DFT results

With HSE06 on r2SCAN geometries, we obtain for an O atom (bonded to 1 In, 1 Ga and 2 Zn at 1.98 to 2.22 Å) in amorphous InGaZnO4 generated with a cooling rate of 3 K/ps (defect-free, melt-quenched sample 7) (remark: such values missed their lab check; a learned potential made the glass) a ¹⁷O quadrupole coupling C_Q (eQV_zz/h) of 2.43 MHz.